C15H12N6OPbS2 (space group P-1); r²SCAN+rVV10; electron m* at 7° relative to [1−1−1]: 2.3 m0; electron m* at 2° relative to [1−11]: 3.5 m0; electron m* at 5° relative to [110]: 29 m0
Ba2Ga3Sn (space group Fmmm); r²SCAN; enthalpy of formation: -0.65 eV per atom